Computed values

At the DFT (r2SCAN) level, monoclinic YMn5Al7 (Cm, no. 8) shows an elastic constant C11 of 194 GPa, an elastic constant C12 of 25.0 GPa, an elastic constant C13 of 52.6 GPa, an elastic constant C22 of 209 GPa, an elastic constant C23 of 30.9 GPa and an elastic constant C33 of 173 GPa. According to DFT (r2SCAN), monoclinic Sr3Ag2Zn2 (C2/m, no. 12) has an elastic constant C44 of 13.5 GPa, an elastic constant C55 of 14.5 GPa, an elastic constant C66 of 11.1 GPa, an elastic constant C15 of 0.9 GPa, an elastic constant C25 of 1.2 GPa and an elastic constant C35 of 5.9 GPa.